Calculated properties

Formula	Symmetry	Method	Calculated bandgap energy [eV]
SiH₃Cl	Cmc2₁	DD-RSH-CAM	9.4